First-principles data

crystal; system; method; remark; result
a-SiO2 with a surface OH coverage of 4.1 per nm²; "reaction O-[C4H12NSi]* + Ru(EtCp)(dmpd) → O-Ru(EtCp)* + [C4H12NSi]dmpd (Ru(EtCp)(dmpd) = (2,4-dimethylpentadienyl)(ethylcyclopentadienyl)ruthenium) at a full inhibitor layer of bis(dimethylamino)dimethylsilane (bound by SiMe2(NMe2)2 + H* → SiC4H12N* + C2H7N; 2.1 per nm²), less one molecule per cell,, 1.45 nm² cell"; ωB97M-V//r2SCAN+rVV10; "not checked against measurements; from a constrained structure, not a true saddle; one patch of a glass that a learned potential made; the reference layer relaxed to a lower form; the slab has a lower form"; "ΔE‡ relative to the separated reactants 2.85 eV; activation energy from the adsorbed state 3.85 eV"
amorphous HfO2 with 6.7 OH per nm²; reaction MoF6 → MoF5* + F* (with one of the surface's O pulled off it and onto the Mo in the product's settled form), 1.19 nm² cell; r2SCAN+rVV10; "this method missed its lab check on barriers; a higher saddle may lie on the way; one patch of a glass that a learned potential made; other bonds change too"; ΔE‡ relative to the separated reactants -2.12 eV
a-Al2O3 with a surface OH coverage of 7.2 per nm²; "reaction O-H* + MoCl5 → O-MoCl4* + HCl at a full inhibitor layer of ethanethiol (bound by EtSH + OH* → C2H5S* + H2O; 4.5 per nm²), 1.11 nm² cell"; r2SCAN+rVV10; "not checked against measurements; an unconfirmed saddle; one patch of a glass that a learned potential made; the slab has a lower form"; "ΔE‡ relative to the separated reactants 0.91 eV; activation energy from the adsorbed state 2.11 eV; change in transition-state energy due to the inhibitor (inhibited − uninhibited, most favorable site on each) 2.23 eV"
bare Cu(111) surface; "reaction Zr(NMe2)4 → C8H23N4Zr* + H* (by C-H scission; Zr(NMe2)4 = tetrakis(dimethylamido)zirconium) at a full inhibitor layer of butanethiol (bound by BuSH → C4H9S* + ½ H2; 6.1 per nm²), 1.48 nm² cell"; optB88-vdW//r2SCAN+rVV10; "not checked against measurements; a surface atom is drawn up, over an unknown barrier; from a constrained structure, not a true saddle"; "ΔE‡ relative to the separated reactants 2.36 eV; activation energy from the adsorbed state 3.04 eV; change in transition-state energy due to the inhibitor (inhibited − uninhibited, most favorable site on each) 3.21 eV"
bare W(110) surface; "reaction [C2H3O2]* + Hf(MeCp)2Me(OMe) → Me* + [C2H3O2]Hf(MeCp)2(OMe)* (Hf(MeCp)2Me(OMe) = methoxo(methyl)bis(methylcyclopentadienyl)hafnium) at a full inhibitor layer of acetic acid (bound by AcOH → C2H3O2* + ½ H2; 7.4 per nm²), less one molecule per cell,, 1.48 nm² cell"; r2SCAN+rVV10; "not checked against measurements; from a constrained structure, not a true saddle"; "ΔE‡ relative to the separated reactants 3.96 eV; activation energy from the adsorbed state 4.50 eV"
bare Ru(0001) surface; "reaction Hf(NO3)4 → HfN4O12* (with its ring open) at a full inhibitor layer of acetylacetone (enol) (bound by Hacac → C5H7O2* + ½ H2; 2.5 per nm²), 1.57 nm² cell"; r2SCAN+rVV10; "not checked against measurements; from a constrained structure, not a true saddle; the inhibitors move aside, over an unknown barrier; the top may be a constrained point on the way into the layer"; ΔE‡ relative to the separated reactants -0.37 eV
amorphous Si3N4 surface with 4.3 NH2 nm⁻² and 4.3 NH nm⁻²; "reaction N-[C3H7Cl2Si]* + Ru(EtCp)2 → N-Ru(EtCp)* + [C3H7Cl2Si]EtCp (Ru(EtCp)2 = bis(ethylcyclopentadienyl)ruthenium) at a full inhibitor layer of trichloro(propyl)silane (bound by Si(nPr)Cl3 + H* → SiC3H7Cl2* + HCl; 2.6 per nm²), 1.16 nm² cell"; r2SCAN+rVV10; "not checked against measurements; from a constrained structure, not a true saddle; its edge-sharing tetrahedra may be unusually reactive; one patch of a glass that a learned potential made; the slab has a lower form"; "ΔE‡ relative to the separated reactants 5.44 eV; activation energy from the adsorbed state 6.29 eV"
a-TiO2 with a surface OH coverage of 4.1 per nm²; "reaction HfCl4 → HfCl4* (between the inhibitors) at a full inhibitor layer of 3-hexyne (bound by hexyne + H* → C6H11*; 2.7 per nm²), 1.46 nm² cell"; rev-vdW-DF2//r2SCAN+rVV10; "not checked against measurements; a lower path may exist; one patch of a glass that a learned potential made; the top may be a constrained point on the way into the layer"; "ΔE‡ relative to the separated reactants -0.01 eV; activation energy from the adsorbed state 1.57 eV"
bare Mo(110) surface; "reaction [C2H5S]* + Mo(CO)6 → [C2H5S]Mo(CO)5* + CO at a full inhibitor layer of ethanethiol (bound by EtSH → C2H5S* + ½ H2; 5.9 per nm²), 1.54 nm² cell"; rev-vdW-DF2//r2SCAN+rVV10; "not checked against measurements; from a constrained structure, not a true saddle"; "ΔE‡ relative to the separated reactants 3.92 eV; activation energy from the adsorbed state 4.30 eV"
a-Ta2O5 with a surface OH coverage of 4.7 per nm²; "reaction [C2H3O2]* + MoO2Cl2 → Cl* + [C2H3O2]MoO2Cl* at a full inhibitor layer of acetic acid (bound by AcOH + OH* → C2H3O2* + H2O; 3.9 per nm²), 1.27 nm² cell"; optB88-vdW//r2SCAN+rVV10; "not checked against measurements; a lower path may exist; one patch of a glass that a learned potential made; the reference layer relaxed to a lower form; the slab has a lower form; the top may be a constrained point on the way into the layer"; ΔE‡ relative to the separated reactants -0.58 eV
clean TiN(100); "reaction Ru(EtCp)(dmpd) → Ru(EtCp)* + dmpd* (Ru(EtCp)(dmpd) = (2,4-dimethylpentadienyl)(ethylcyclopentadienyl)ruthenium) at a full inhibitor layer of 3-hexyne (bound by hexyne → C6H9* + ½ H2; 2.8 per nm²), 1.78 nm² cell"; rev-vdW-DF2//r2SCAN+rVV10; "not checked against measurements; from a constrained structure, not a true saddle"; "ΔE‡ relative to the separated reactants 4.75 eV; activation energy from the adsorbed state 5.50 eV; change in transition-state energy due to the inhibitor (inhibited − uninhibited, most favorable site on each) 4.38 eV"
monoclinic ZrO2(-111), hydroxylated (4.5 bridging OH per nm²); "reaction O-H* + Zr(NMe2)4 → O-Zr(NMe2)3* + HNMe2 (Zr(NMe2)4 = tetrakis(dimethylamido)zirconium) at a full inhibitor layer of bis(dimethylamino)dimethylsilane (bound by SiMe2(NMe2)2 + H* → SiC4H12N* + C2H7N; 2.3 per nm²), 1.33 nm² cell"; r2SCAN+rVV10; "not checked against measurements; from a constrained structure, not a true saddle; the reference layer relaxed to a lower form"; "ΔE‡ relative to the separated reactants 4.43 eV; activation energy from the adsorbed state 5.05 eV; change in transition-state energy due to the inhibitor (inhibited − uninhibited, most favorable site on each) 7.01 eV"
SiBCN (amorphous, 8 at% H, model formula Si28B24N54C8H10); reaction Si-C + H2 → Si-H + H-C of one molecule with one Si-C bond, at one 1.77 Å bond picked for a low transition state and for a low product, with the attacked Si bonded to 2 N and 1 C, and the leaving C to 1 B and 2 Si at angles of 110° and 117° to the bond; r2SCAN on r2SCAN+rVV10 geometries; "barely checked against measurements; the glass is a bond-switching model; other bonds change too; this glass's gap and easiest reactions may be those of defects; probably about 0.2 eV too low, to judge by coupled cluster on molecules; the attacked bond doesn't fully break"; "barrier height ΔE‡ relative to the infinitely separated molecule and glass 0.91 eV; E_act with respect to the molecule's most favorable state next to the bond 0.94 eV"